Sc5Sn2Sb [I4/mcm], neutral Sb-on-Sc antisite (14-fold site), 32-atom cell by DFT-HSE06 (remark: doubtful: the average over energy may be far from the value at the Fermi level itself, and can even change the other way) → density of states within about 0.4 eV of the Fermi level 0.712 states/eV per atom
δ-hafnium mononitride, Li-on-Hf substitution, dopant: Li, 6.25% by DFT-PBEsol → density of states within about 0.4 eV of the Fermi level 0.281 states/eV per atom
YbHg [Pm-3m], Sc substituting for Yb, 1 in 16 by DFT-PBEsol (remark: doubtful: the average over energy may be far from the value at the Fermi level itself, and can even change the other way) → density of states within about 0.4 eV of the Fermi level 4.988 states/eV per atom
Ge₃Pd₄Pt₂ [No. 38] by HISS+SOC → density of states within about 0.4 eV of the Fermi level 0.161 states/eV per atom